Simulation summary

When the (111) surface plane of B20 MnSi (outermost layer Si, subsurface 3 Mn) is calculated with DFT-r2SCAN, the WF is 4.84 eV.
We ran DFT-r2SCAN on the (31$\bar{4}$2) surface plane of NiSc$_7$Cl$_{12}$ (R$\bar{3}$, #148) (outermost layer Sc, subsurface NiSc$_5$Cl$_{12}$, from the bulk band edges) and found that its E$_{vac}$ − E$_{CBM}$ is 3.25 eV.
We ran DFT-r2SCAN on the (001) surface of Sc3Ni4Si4 (Immm) (ending in ScSi2 over Sc) and found that its WF is 4.40 eV.
We ran DFT-r2SCAN on Ge and Mn on each other's sites in Mn2Ge (P63/mmc) (charge: 0) and found that its E$_f$ (close antisite pair) is 1.55 eV.
When the (011) surface plane of CuP$_{10}$ (P$\bar{1}$, #2) (outermost layer P, subsurface 3 P, from the bulk band edges) is calculated with DFT-HSE06, the E$_{vac}$ − E$_{CBM}$ is 3.82 eV.
When the point defect S$_{Zn}$ in ordered Mg$_{0.75}$Zn$_{0.25}$S (P$\bar{4}$3m, #215) is calculated with DFT-HSE06, the (0/-1) thermodynamic transition level above the valence band edge is 2.35 eV, the (0/-1) thermodynamic transition level below the conduction band edge is 1.75 eV, the (-1/-2) thermodynamic transition level above the valence band edge is 2.64 eV and the (-1/-2) thermodynamic transition level below the conduction band edge is 1.46 eV.
We ran r2SCAN+U on the (0001) surface plane of α-Cr$_2$O$_3$ (outermost layer Cr, subsurface 3 O, from the bulk band edges) and found that its E$_{vac}$ − E$_{CBM}$ is 2.06 eV. In experiments on Cr2O3 (R-3c), the electron affinity is 3.93 eV.
When F vacancy in K3(CO3)F (R-3c) is calculated with DD-RSH-CAM, the (+1/0) thermodynamic transition level above the valence band edge is 6.06 eV, the (+1/0) thermodynamic transition level below the conduction band edge is 3.19 eV, the (0/-1) thermodynamic transition level above the valence band edge is 8.41 eV and the (0/-1) thermodynamic transition level below the conduction band edge is 0.84 eV.
When the (11$\bar{2}$1) surface plane of BaPt$_3$Au$_2$ (P6/mmm, #191) (outermost layer Pt, subsurface BaPt$_2$Au$_2$) is calculated with DFT-r2SCAN, the WF is 4.51 eV.
We ran DFT-r2SCAN on the (112) surface of Y2Ni3RhGa4 (P-4m2) (ending in NiGa over Y2NiRhGa2) and found that its outward displacement of the outermost Ga atoms relative to the slab centre is 0.06 Å and its outward displacement of the outermost Ni atoms relative to the slab centre is -0.35 Å.
We ran r2SCAN+rVV10 with HSE06 band edges on a vanadium-on-Sn substitution in Ag$_2$CdSnSe$_3$S (Cm, #8) (in the growth that favours it most) and found that its energy of defect formation with the Fermi level at the gap centre is 1.38 eV.
When CsYP2O7 (1 1 0) (P21/c, #14) (top layer O, then CsO and Cs, from the bulk band edges) is calculated with DFT-r2SCAN, the E$_{vac}$ − E$_{CBM}$ is 0.72 eV.
We ran DFT-r2SCAN on the (110) surface plane of Rb$_3$YF$_6$ (Fm$\bar{3}$m, #225) (outermost layer 2 F, subsurface Rb$_3$YF$_2$, from the bulk band edges) and found that its E$_{vac}$ − E$_{CBM}$ is 1.14 eV.
We ran DFT-r2SCAN on the (101) surface plane of YCu$_2$ (Imma, #74) (outermost layer 2 Cu, subsurface Y) and found that its surface energy is 1.54 J m-2.
When the point defect Fe$_{Ta}$ in B-Ta$_2$O$_5$ is calculated with r2SCAN with HSE06 band edges, the (-2/-3) thermodynamic transition level above the valence band edge is 3.82 eV and the (-2/-3) thermodynamic transition level below the conduction band edge is 0.87 eV.
We ran r2SCAN+rVV10 on the (102) surface plane of PbYb$_2$S$_4$ (Pnma, #62) (outermost layer Pb$_2$S, subsurface S) and found that its WF is 4.69 eV.